DFT results

| Formula | Theory | Remark | Distance to the nearest V atom at the step's foot [angstrom] | Bader partial charge at the base of the step [e] | Absolute Hirshfeld spin moment at the foot of the step [Bohr magnetons] |
|---|---|---|---|---|---|
| stepped V(110) surface with a single Mn adatom at a close-packed step | PBEsol | functionals disagree on its spin | 2.08 | -0.64 | 0.04 |